First-principles data

According to HSE06 with spin-orbit coupling, ScInSb2B3N3Te6 [P3] has an overall single-axis fraction of the CBM spin texture (HSE06) of 50 %, a HSE06 lowest direct band gap minus fundamental band gap, both including spin–orbit coupling of 0.00 eV, a ΔE_valley (VBM, HSE06) of 0.000 meV, a relative weight of the Rashba component in the HSE06 conduction-band-edge spin texture of 100 % and a Rashba character of the spin texture around the valence band maximum in HSE06 of 0.00 %. According to HSE06 with spin-orbit coupling, PbYBiZrO6 [Pc] has an overall single-axis fraction of the CBM spin texture (HSE06) of 51 %, a ΔE_valley (VBM, HSE06) of 8 meV and a HSE06 lowest direct band gap minus fundamental band gap, both including spin–orbit coupling of 0.07 eV.